Calculated properties

With r2SCAN, we obtain for a random alloy of RhIn0.25Mn0.75 (Pm-3m) an average Rh–In nearest-neighbor distance of 2.71 Å and an average Rh–Mn nearest-neighbor distance of 2.66 Å.